Calculated properties

Q: What does r2SCAN give for the (321) face of Ni$_{2}$SrP$_{4}$ (I4/mmm) (non-spin-polarized)?
A: The vacuum work function is 3.88 eV.